Computed values

Q: What does r2SCAN+rVV10 give for CaAgBi (space group P63mc)?
A: The mean atomic volume is 26.1 Å^3/atom.